Calculated properties

Formula; System; Method; Remark; Energy barrier for hopping into an adjacent Ta vacancy [eV]
phosphorus in place of an tantalum atom in amorphous Ru50Ta50; unweighted average over sites; RPBE on r2SCAN geometries; "not checked against measurements; a learned potential made the glass; only 2 sites gave a value; sites were chosen for an easy hop of the host's atom"; 0.40